Calculated properties

OH-terminated amorphous SiO2 (4.1 OH nm⁻²), reaction Ru(PhEt)(Et-chd) → Ru(PhEt)* + Et-chd (Ru(PhEt)(Et-chd) = (1-ethyl-1,4-cyclohexadiene)(ethylbenzene)ruthenium) at a full inhibitor layer of (dimethylamino)trimethylsilane (bound by SiMe3(NMe2) + H* → SiC3H9* + C2H7N; 2.8 per nm²), less one molecule per cell,, 1.45 nm² cell by optB88-vdW//r²SCAN+rVV10 (remark: not checked against measurements; from a constrained structure, not a true saddle; one patch of a glass that a learned potential made; the constraint may raise the top; the slab has a lower form; the top is only rough) -> ETS − E(separated reactants) 2.01 eV, reaction barrier from the adsorbed state 3.16 eV, ΔETS, inhibited minus uninhibited surface, each at its best site 2.03 eV